Task: estimate the DFT-r2SCAN result for AcVO<sub>4</sub> (space group I4<sub>1</sub>/amd, tetragonal).
Answer: magnetization M 0.00 μ_B/atom

Task: estimate the DFT-r2SCAN result for V<sub>Mn</sub>[0] in Mn<sub>2</sub>Fe(CN)<sub>6</sub> (space group P-31m, trigonal) (Mn-rich limit).
Answer: E<sub>f</sub> 4.45 eV

Task: estimate the DFT-r2SCAN result for Ni5Pd3 (space group P4/mmm) (remark: the magnetic order is undecided).
Answer: magnetization M 0.56 μ_B/atom

Q: What does DFT-r2SCAN give for the (110) surface of BaAlSi (space group P213)?
A: The workfunction is 2.37 eV.

Q: What does DFT-HSE06 give for AgTaF8 (space group Cmmm)?
A: The calculated band gap is 2.56 eV.

Q: What does DFT-HSE06 give for TiAs<sub>2</sub>O<sub>5</sub> (space group Pbcn, orthorhombic)?
A: The atomic volume is 13.0 Å³/atom.

Task: estimate the DFT-r2SCAN result for Zr<sub>4</sub>O<sub>4</sub>Se<sub>3</sub>S (space group R3, rhombohedral).
Answer: modulus of elasticity in shear 55 GPa and modulus of elasticity 146 GPa

Q: What does r2SCAN+rVV10 give for Rb3Mg2Cl7 (space group I4/mmm)?
A: The incompressibility is 30 GPa.

Q: What does DFT-HSE06 give for CaCu<sub>4</sub>S<sub>3</sub> (space group R-3m, rhombohedral)?
A: The calculated minimum direct band gap is 1.32 eV.

Q: What does DFT-HSE06 give for RuC<sub>2</sub>O<sub>2</sub>I<sub>2</sub> (space group C2/c, monoclinic)?
A: The calculated minimum direct band gap is 3.24 eV and the bandgap calculated with spin–orbit coupling (SOC) is 3.07 eV.

Task: estimate the DFT-r2SCAN result for Y<sub>8</sub>Rh<sub>3</sub>Pd<sub>21</sub> (space group P4/mmm, tetragonal).
Answer: magnetization M 0.00 μ_B/atom

Task: estimate the DFT-r2SCAN result for TiPd<sub>12</sub> (space group Im-3, cubic).
Answer: formation enthalpy -0.15 eV per atom

Q: What does DFT-r2SCAN give for La<sub>3</sub>Ni<sub>8</sub>P<sub>8</sub> (001) (space group P4/mmm, tetragonal) (spin-unpolarized)?
A: The workfunction is 5.14 eV.

Task: estimate the DFT-r2SCAN result for Sc2Ru3RhAl4 (space group Amm2).
Answer: incompressibility 165 GPa

Task: estimate the DFT-HSE06 result for LiY<sub>7</sub>Cu<sub>16</sub>O<sub>32</sub> (space group P1, triclinic).
Answer: crystallographic density D<sub>x</sub> 5.94 g cm⁻³ and energy above the convex hull of competing phases 47 meV per atom

Q: What does DFT-r2SCAN give for LiAl7O2N6 (space group Pmc21)?
A: The modulus of elasticity in shear is 106 GPa and the modulus of elasticity is 263 GPa.

Task: estimate the DFT-HSE06 result for ordered Hf<sub>1.5</sub>Zr<sub>1.5</sub>Mo<sub>2</sub>N<sub>3</sub>S<sub>4</sub>Br<sub>3</sub> (space group P3, trigonal).
Answer: calculated minimum direct band gap 2.05 eV

Q: What does r2SCAN+rVV10 give for NaLi<sub>3</sub>TiTeSe<sub>3</sub> (310) (space group Pnma, orthorhombic) (remark: may be polar)?
A: The surface energy per unit area is 0.43 J m⁻².

Task: estimate the DFT-r2SCAN result for Ti<sub>10</sub>GaSb<sub>6</sub> (21-30) (space group P-31m, trigonal).
Answer: workfunction 4.30 eV

Q: What does r2SCAN+rVV10 give for ordered InSe<sub>0.5</sub>S<sub>0.5</sub> (011) (space group Pmn2<sub>1</sub>, orthorhombic) (remark: perhaps lowered by a distortion)?
A: The surface energy per unit area is 0.60 J m⁻².

Task: estimate the DFT-r2SCAN result for RbSrGaP2O8 (space group C222).
Answer: modulus of elasticity in shear 11 GPa and modulus of elasticity 30 GPa

Q: What does r2SCAN+D4 give for Li3Ag14IBr18 (space group Cm)?
A: The atomic volume is 28.5 Å³/atom.

Q: What does HSEsol give for ordered Ga<sub>0.5</sub>Al<sub>1.5</sub>O<sub>3</sub> (space group R3, rhombohedral)?
A: The magnetization M is 0.00 μ_B/atom.

Task: estimate the DFT-r2SCAN result for ZnIn<sub>2</sub>Ge<sub>3</sub>O<sub>10</sub> (space group Amm2, orthorhombic).
Answer: atomic volume 13.0 Å³/atom